Computed values

With B3LYP, we obtain for PdZn8In7P8S8 (R3m) a magnetic moment of 0.00 μB/atom.

Calculations on Zr5Ga3C (P63/mcm) with DFT-r2SCAN yield a volume of 18.3 Å³/atom.

With DFT-r2SCAN, we obtain for As4Se4 (P21/c) a formation energy of -0.12 eV/atom. As measured, As4Se4 (P21/c) has a formation enthalpy of -154 kJ/mol (monoclinic, 298.15 K).

With band alignment (HSE06, as a correction to r2SCAN+U+rVV10), we obtain for the (111) surface of MgMo2O4 (Fd-3m) (remark: about 1.5 eV less on a face of like energy) a barrier for electrons from GaAs by HSE06 at the most stable face of 2.97 eV.